Crystal	Symmetry	Case	Method	Remark	Result
h-boron nitride	-	boron-site aluminum adjacent to a nitrogen-on-boron antisite, at the experimental lattice parameters, charge state +2	r2SCAN meta-GGA	such values missed their lab check	initial-state N 1s binding-energy shift from the perfect crystal (one atom 3.0 Å from the defect's centre) 5.12 eV
wurtzite AlN	P63mc	Zr on Al's site next to interstitial N, charge 0	r2SCAN meta-GGA	such values missed their lab check	initial-state N 1s binding-energy shift from the perfect crystal (one atom 1.0 Å from the defect's centre) 0.27 eV; initial-state N 1s binding-energy shift from the perfect crystal (one atom 1.5 Å from the defect's centre) 0.26 eV; initial-state N 1s binding-energy shift from the perfect crystal (one atom 2.3 Å from the defect's centre) -0.17 eV; initial-state N 1s binding-energy shift from the perfect crystal (one atom 2.4 Å from the defect's centre) 0.11 eV; initial-state N 1s binding-energy shift from the perfect crystal (one atom 2.8 Å from the defect's centre) -0.17 eV; initial-state N 1s binding-energy shift from the perfect crystal (one atom 3.1 Å from the defect's centre, the lower in value of 2 sorts there) -0.38 eV